Computed values

- O5SrTeZn (C2/c), (110)-oriented surface, terminated by SrO over Zn: DFT-r2SCAN vertical relaxation of surface strontium (negative towards the centre of the slab) -0.11 Å, vertical relaxation of surface oxygen (negative towards the centre of the slab) -0.04 Å
- AgS3Ta (Cmcm), (011)-oriented surface, terminated by S over S: DFT-r2SCAN vertical relaxation of surface sulfur (negative towards the centre of the slab) -0.10 Å
- sphalerite zinc(II) selenide, (100)-oriented surface, terminated by half a layer of Zn over Se: DFT-r2SCAN vertical relaxation of surface zinc (negative towards the centre of the slab) -1.20 Å
- HfMg3Rh4 (P4/mmm), (101)-oriented surface, terminated by half a layer of Mg over 2 Rh: DFT-r2SCAN vertical relaxation of surface magnesium (negative towards the centre of the slab) -0.01 Å